DFT results

Sc$_5$Bi$_4$Te (No. 87) | the Boltzmann equation for a metal (on r²SCAN's electron-phonon coupling, with PBEsol's spin-orbit correction) | r2SCAN electron mean free path at 300 K, including any spin-orbit correction 11.1 nm | electron-phonon resistivity ρ$_e$-ph at T = 300 K 27.42 μΩ·cm | line resistivity at 8 nm linewidth and 300 K (square cross-section, r2SCAN with any spin-orbit coupling correction) 47.9 μΩ·cm | r2SCAN Drude scattering time τ of electrons at 300 K, including any SOC correction 20.6 fs | r2SCAN electrical resistivity anisotropy ratio (max/min, including any SOC correction) 1.04 | r2SCAN electron-phonon resistivity at 300 K in the lowest-resistivity direction, including any SOC correction 27.10 μΩ·cm
Mg$_2$RuGe (No. 194) | phonons alone in r²SCAN, at 300 K | r2SCAN electron mean free path at 300 K, including any spin-orbit correction 3.6 nm | phonon contribution to the electrical resistivity at 300 K at the r2SCAN level, with any spin-orbit coupling (SOC) correction included 36.35 μΩ·cm
Sr2AgAl3 (Cm) | phonons alone in r²SCAN, at 300 K | r2SCAN electron mean free path at 300 K, including any spin-orbit correction 5.1 nm | electron-phonon resistivity ρ$_e$-ph at T = 300 K 48.78 μΩ·cm
rock-salt YAs (Fm-3m) | phonons alone in r²SCAN, at 300 K | r2SCAN electron mean free path at 300 K, including any spin-orbit correction 30.5 nm | phonon contribution to the electrical resistivity at 300 K at the r2SCAN level, with any spin-orbit coupling (SOC) correction included 35.57 μΩ·cm
BaCu$_2$Ge (No. 59) | phonons alone in r²SCAN, at 300 K | r2SCAN electron mean free path at 300 K, including any spin-orbit correction 11.3 nm | phonon contribution to the electrical resistivity at 300 K at the r2SCAN level, with any spin-orbit coupling (SOC) correction included 33.75 μΩ·cm
TaMo2B2 (P4/mbm) | the Boltzmann equation for a metal (on r²SCAN's electron-phonon coupling, with PBEsol's spin-orbit correction) | r2SCAN electron mean free path at 300 K, including any spin-orbit correction 3.6 nm | electron-phonon resistivity ρ$_e$-ph at T = 300 K 37.74 μΩ·cm | line resistivity at 8 nm linewidth and 300 K (square cross-section, r2SCAN with any spin-orbit coupling correction) 46.7 μΩ·cm | r2SCAN Drude scattering time τ of electrons at 300 K, including any SOC correction 6.1 fs | r2SCAN electrical resistivity anisotropy ratio (max/min, including any SOC correction) 1.60 | r2SCAN electron-phonon resistivity at 300 K in the lowest-resistivity direction, including any SOC correction 33.02 μΩ·cm
Y$_3$Mg$_2$Ru (No. 65) | phonons alone in r²SCAN, at 300 K | r2SCAN electron mean free path at 300 K, including any spin-orbit correction 8.6 nm | phonon contribution to the electrical resistivity at 300 K at the r2SCAN level, with any spin-orbit coupling (SOC) correction included 35.75 μΩ·cm
Sn$_2$S$_3$ (No. 164) | the Boltzmann equation for a metal (on r²SCAN's electron-phonon coupling, with PBEsol's spin-orbit correction) | r2SCAN electron mean free path at 300 K, including any spin-orbit correction 4.9 nm | phonon contribution to the electrical resistivity at 300 K at the r2SCAN level, with any spin-orbit coupling (SOC) correction included 173.26 μΩ·cm | line resistivity at 8 nm linewidth and 300 K (square cross-section, r2SCAN with any spin-orbit coupling correction) 188.9 μΩ·cm | r2SCAN Drude scattering time τ of electrons at 300 K, including any SOC correction 8.7 fs | ratio of the largest to the smallest principal resistivity 3.15 | electrical resistivity due to phonon scattering at 300 K along the least resistive direction 133.82 μΩ·cm
TbB$_2$C$_2$ (No. 127) | phonons alone in r²SCAN, at 300 K | r2SCAN electron mean free path at 300 K, including any spin-orbit correction 10.2 nm | phonon contribution to the electrical resistivity at 300 K at the r2SCAN level, with any spin-orbit coupling (SOC) correction included 16.34 μΩ·cm
Sc$_3$As$_2$Se (No. 71) | phonons alone in r²SCAN, at 300 K | r2SCAN electron mean free path at 300 K, including any spin-orbit correction 11.6 nm | electron-phonon resistivity ρ$_e$-ph at T = 300 K 16.96 μΩ·cm
HfPdAu$_2$ (No. 59) | the Boltzmann equation for a metal (on r²SCAN's electron-phonon coupling, with PBEsol's spin-orbit correction) | r2SCAN electron mean free path at 300 K, including any spin-orbit correction 10.7 nm | electron-phonon resistivity ρ$_e$-ph at T = 300 K 19.74 μΩ·cm | line resistivity at 8 nm linewidth and 300 K (square cross-section, r2SCAN with any spin-orbit coupling correction) 33.5 μΩ·cm | r2SCAN Drude scattering time τ of electrons at 300 K, including any SOC correction 14.4 fs | r2SCAN electrical resistivity anisotropy ratio (max/min, including any SOC correction) 1.81 | r2SCAN electron-phonon resistivity at 300 K in the lowest-resistivity direction, including any SOC correction 15.49 μΩ·cm
TiTa$_6$W$_5$ (No. 71) | the Boltzmann equation for a metal (on r²SCAN's electron-phonon coupling, with PBEsol's spin-orbit correction) | r2SCAN electron mean free path at 300 K, including any spin-orbit correction 6.4 nm | phonon contribution to the electrical resistivity at 300 K at the r2SCAN level, with any spin-orbit coupling (SOC) correction included 15.15 μΩ·cm | line resistivity at 8 nm linewidth and 300 K (square cross-section, r2SCAN with any spin-orbit coupling correction) 18.2 μΩ·cm | r2SCAN Drude scattering time τ of electrons at 300 K, including any SOC correction 10.6 fs | ratio of the largest to the smallest principal resistivity 1.51 | electrical resistivity due to phonon scattering at 300 K along the least resistive direction 11.79 μΩ·cm
LaRh$_2$Ge$_2$ (No. 139) | phonons alone in r²SCAN, at 300 K | r2SCAN electron mean free path at 300 K, including any spin-orbit correction 8.5 nm | electron-phonon resistivity ρ$_e$-ph at T = 300 K 21.94 μΩ·cm
Ti$_3$WC$_4$ (No. 166) | the Boltzmann equation for a metal (on r²SCAN's electron-phonon coupling, with PBEsol's spin-orbit correction) | r2SCAN electron mean free path at 300 K, including any spin-orbit correction 5.7 nm | phonon contribution to the electrical resistivity at 300 K at the r2SCAN level, with any spin-orbit coupling (SOC) correction included 35.86 μΩ·cm | line resistivity at 8 nm linewidth and 300 K (square cross-section, r2SCAN with any spin-orbit coupling correction) 55.0 μΩ·cm | r2SCAN Drude scattering time τ of electrons at 300 K, including any SOC correction 7.3 fs | ratio of the largest to the smallest principal resistivity 1.20 | electrical resistivity due to phonon scattering at 300 K along the least resistive direction 31.84 μΩ·cm
ScPdZn (Cmcm) | phonons alone in r²SCAN, at 300 K | r2SCAN electron mean free path at 300 K, including any spin-orbit correction 7.9 nm | phonon contribution to the electrical resistivity at 300 K at the r2SCAN level, with any spin-orbit coupling (SOC) correction included 17.46 μΩ·cm
Sc$_8$N$_5$ (No. 166) | phonons alone in r²SCAN, at 300 K | r2SCAN electron mean free path at 300 K, including any spin-orbit correction 6.4 nm | electron-phonon resistivity ρ$_e$-ph at T = 300 K 34.92 μΩ·cm
PtAu3Ga2 (Cmc21) | the Boltzmann equation for a metal (on r²SCAN's electron-phonon coupling, with PBEsol's spin-orbit correction) | r2SCAN electron mean free path at 300 K, including any spin-orbit correction 4.7 nm | phonon contribution to the electrical resistivity at 300 K at the r2SCAN level, with any spin-orbit coupling (SOC) correction included 38.16 μΩ·cm | line resistivity at 8 nm linewidth and 300 K (square cross-section, r2SCAN with any spin-orbit coupling correction) 49.2 μΩ·cm | r2SCAN Drude scattering time τ of electrons at 300 K, including any SOC correction 5.8 fs | ratio of the largest to the smallest principal resistivity 1.29 | electrical resistivity due to phonon scattering at 300 K along the least resistive direction 35.10 μΩ·cm
ZrCd (No. 129) | phonons alone in r²SCAN, at 300 K | r2SCAN electron mean free path at 300 K, including any spin-orbit correction 6.9 nm | phonon contribution to the electrical resistivity at 300 K at the r2SCAN level, with any spin-orbit coupling (SOC) correction included 28.49 μΩ·cm
Er5Si3 (P63/mcm) | phonons alone in r²SCAN, at 300 K | r2SCAN electron mean free path at 300 K, including any spin-orbit correction 3.9 nm | phonon contribution to the electrical resistivity at 300 K at the r2SCAN level, with any spin-orbit coupling (SOC) correction included 110.09 μΩ·cm
Sr$_2$PtCu (No. 160) | the Boltzmann equation for a metal (on r²SCAN's electron-phonon coupling, with PBEsol's spin-orbit correction) | r2SCAN electron mean free path at 300 K, including any spin-orbit correction 13.0 nm | electron-phonon resistivity ρ$_e$-ph at T = 300 K 15.13 μΩ·cm | line resistivity at 8 nm linewidth and 300 K (square cross-section, r2SCAN with any spin-orbit coupling correction) 29.2 μΩ·cm | r2SCAN Drude scattering time τ of electrons at 300 K, including any SOC correction 20.4 fs | r2SCAN electrical resistivity anisotropy ratio (max/min, including any SOC correction) 1.27 | r2SCAN electron-phonon resistivity at 300 K in the lowest-resistivity direction, including any SOC correction 14.06 μΩ·cm
HfCuGe2 (P4/nmm) | the Boltzmann equation for a metal (on r²SCAN's electron-phonon coupling, with PBEsol's spin-orbit correction) | r2SCAN electron mean free path at 300 K, including any spin-orbit correction 7.0 nm | electron-phonon resistivity ρ$_e$-ph at T = 300 K 22.03 μΩ·cm | line resistivity at 8 nm linewidth and 300 K (square cross-section, r2SCAN with any spin-orbit coupling correction) 34.3 μΩ·cm | r2SCAN Drude scattering time τ of electrons at 300 K, including any SOC correction 9.6 fs | r2SCAN electrical resistivity anisotropy ratio (max/min, including any SOC correction) 2.04 | r2SCAN electron-phonon resistivity at 300 K in the lowest-resistivity direction, including any SOC correction 18.29 μΩ·cm
ordered Ta$_2$Se$_{0.5}$S$_{0.5}$ (No. 99) | the Boltzmann equation for a metal (on r²SCAN's electron-phonon coupling, with PBEsol's spin-orbit correction) | r2SCAN electron mean free path at 300 K, including any spin-orbit correction 3.1 nm | phonon contribution to the electrical resistivity at 300 K at the r2SCAN level, with any spin-orbit coupling (SOC) correction included 125.24 μΩ·cm | line resistivity at 8 nm linewidth and 300 K (square cross-section, r2SCAN with any spin-orbit coupling correction) 131.7 μΩ·cm | r2SCAN Drude scattering time τ of electrons at 300 K, including any SOC correction 7.1 fs | ratio of the largest to the smallest principal resistivity 2.74 | electrical resistivity due to phonon scattering at 300 K along the least resistive direction 98.71 μΩ·cm
SrPdIn2 (Cmcm) | phonons alone in r²SCAN, at 300 K | r2SCAN electron mean free path at 300 K, including any spin-orbit correction 9.2 nm | phonon contribution to the electrical resistivity at 300 K at the r2SCAN level, with any spin-orbit coupling (SOC) correction included 21.43 μΩ·cm
orthorhombic Ni$_3$Sb | the Boltzmann equation for a metal (on r²SCAN's electron-phonon coupling, with PBEsol's spin-orbit correction) | r2SCAN electron mean free path at 300 K, including any spin-orbit correction 7.8 nm | electron-phonon resistivity ρ$_e$-ph at T = 300 K 11.86 μΩ·cm | line resistivity at 8 nm linewidth and 300 K (square cross-section, r2SCAN with any spin-orbit coupling correction) 16.2 μΩ·cm | r2SCAN Drude scattering time τ of electrons at 300 K, including any SOC correction 16.7 fs | r2SCAN electrical resistivity anisotropy ratio (max/min, including any SOC correction) 1.76 | r2SCAN electron-phonon resistivity at 300 K in the lowest-resistivity direction, including any SOC correction 9.18 μΩ·cm